Calculated properties

## PbSnSSe(11-20) surface [No. 160], d_slab = 4.2 Å
GGA-PBEsol results
mean nearest-neighbor separation: 2.665 Å
height difference between the highest and lowest nuclei in the film: 2.117 Å
shortest interatomic contact: 2.605 Å

## TaMoS4 [No. 59], free-standing 2D crystal, 2L
LDA results
average DOS within approximately ±0.2 eV of the Fermi level: 0.453 states/eV per atom

## chalcopyrite CuAlS2, neutral point defect V_S, 32-atom supercell, elemental reference states
revTPSS results
remark: doubtful: it includes the strain energy of another functional's geometry
defect formation energy: 3.39 eV

## FeSb2 [Pnnm], (001) surface, 6.6 Å film
GGA-PBE results
average DOS within approximately ±0.2 eV of the Fermi level: 0.812 states/eV per atom
spin polarisation near the Fermi level: -31.04 %
maximum spin magnetic moment on a single atom: 2.200 μ_B

## HfO2(100) surface [No. 137], d_slab = 9.0 Å
rVV10 results
conduction band minimum below the vacuum level: 2.28 eV
observed: HfO2 (phase not stated): electron affinity 2.5 eV

## ordered MoSe0.5S1.5 [No. 8]
PBE+D3(BJ) results
crystallographic density Dx: 5.681 g/cm³
mean nearest-neighbor separation: 2.419 Å
unit cell dimension a: 11.02 Å
b: 6.364 Å
c-axis lattice parameter: 7.103 Å
angle between the a and c axes of the conventional cell: 120.5 degrees

## LaSbO4 [No. 60]
GGA-PBE results
computed band gap: 3.17 eV

## ordered In0.25Ga0.75Sb [No. 215]
PET-OMat-S (machine-learned potential) results
cell volume per atom: 31.6 Å³/atom

## NbP(110) surface [No. 109], d_slab = 5.9 Å
GGA-PBE results
work function: 3.83 eV

## KF [Fm-3m], neutral F vacancy, 32-atom cell
GGA-PBE results
total spin magnetic moment of the cell: 1 μ_B
maximum spin magnetic moment on a single atom: 0.021 μ_B

## NbMo2(100) surface [No. 69], d_slab = 8.0 Å
PW91 results
average DOS within approximately ±0.2 eV of the Fermi level: 1.057 states/eV per atom

## rhombohedral Bi2Te3, free-standing 2D crystal, 1 layer thick
LDA results
harmonic mean of the directional hole effective masses: 0.546 m_e

## chalcopyrite MgSnAs2(110) surface [No. 122], d_slab = 6.5 Å
revPBE+D3(BJ) results
VBM depth below vacuum: 5.01 eV

## LiAuAsCl [No. 59]
PBE+D3(BJ) results
remark: doubtful: the k-mesh, or the interpolation on it, may be too coarse
average DOS within approximately ±0.2 eV of the Fermi level: 0.162 states/eV per atom

## ordered Cd0.5Zn0.5Te [No. 115], neutral point defect Te_Cd, 32-atom simulation cell
PBEsol0 results
remark: doubtful: the step to a band edge, which was taken from another method's bands, may not hold here
computed largest energy gap near the Fermi level: 2.228 eV
computed HOMO-LUMO gap: 2.228 eV

## α-SnO [P4/nmm], sheet, 1 layer
PBE+D3(BJ) results
mean nearest-neighbor separation: 2.247 Å
thickness excluding van der Waals radii: 2.371 Å
unit cell dimension a: 3.816 Å

## Hf2Zr2C3N [No. 166], point defect B_C (next to 3 Hf and 3 Zr), 1 of 12 replaced
GGA-PBEsol results
unit cell dimension a: 3.271 Å
c-axis lattice parameter: 32.04 Å
mean dopant-site bond length (CN = 6): 2.333 Å
atomic volume change ΔΩ/Ω0: 0.598 %

## Hf2ZrS6 [No. 12], free-standing 2D crystal, 2L
PBE+D3(BJ) results
cleavage energy: 0.42 J/m^2

## ordered Sn0.5Si0.5C [No. 156], neutral point defect H_i, 32-atom supercell, elemental reference states
SevenNet-l3i5 (machine-learned potential) results
defect formation energy: 0.57 eV

## Fe5PtNi4(110) surface [No. 123], d_slab = 5.4 Å
GGA-PBEsol results
average DOS within approximately ±0.2 eV of the Fermi level: 0.968 states/eV per atom
maximum spin magnetic moment on a single atom: 2.983 μ_B

## ordered AlSb0.5As0.5 [No. 115]
RPBE+D3 results
cell volume per atom: 26.3 Å³/atom

## InGaAlAs3(010) surface [No. 44], d_slab = 8.3 Å
HSE06@PBE results
conduction band minimum below the vacuum level: 3.67 eV

## ordered Zr0.5Ti0.5C(11-20) surface [No. 166], d_slab = 8.0 Å
GGA-PBEsol results
γ_surf: 3.57 J/m^2

## NbWS2Se2 [No. 6], free-standing 2D crystal, 2L
PBE+D3(BJ) results
mean nearest-neighbor separation: 2.459 Å
thickness excluding van der Waals radii: 9.430 Å
average interlayer distance d: 6.100 Å

## Nb2CN [No. 123]
rSCAN results
computed band gap: 0.00 eV

## Bi5SbTe6 [No. 156], neutral point defect V_Te (site 3 of 6), 36-atom supercell, elemental reference states
PET-OMat-S+D3(BJ) (machine-learned potential) results
defect formation energy: 1.74 eV

## ordered W0.5Mo0.5N [No. 156]
r²SCAN results
remark: without LO-TO splitting
top zone-centre optical mode: 725 cm⁻¹

## orthorhombic tridymite (SiO2) [No. 20], (110)-oriented surface, d_slab = 13.1 Å
GGA-PBE results
VBM depth below vacuum: 6.46 eV
observed: SiO2 (amorphous): ionisation energy 9.4 eV

## ordered In0.75Ga0.25Se0.75S0.25 [No. 156], point defect Sb_Se (site 2 of 3), with 16.7% antimony and -1.5% equibiaxial strain parallel to (0001) in the ordered crystal's frame
HSEsol results
remark: doubtful
total spin magnetic moment of the cell: 0.000 μ_B
maximum spin magnetic moment on a single atom: 0.000 μ_B

## Nb2Mn, (0001)-oriented film, approximately 11 Å thick, {111} in cubic notation, with zirconium replacing the outermost niobium
GGA-PBE results
work function: 2.74 eV

## RuPt [P-6m2], (11-20) surface, 6.9 Å film
r²SCAN results
work function: 5.01 eV

## CuSeS(100) surface [No. 29], d_slab = 12.0 Å
GGA-PBE results
γ_surf: 0.16 J/m^2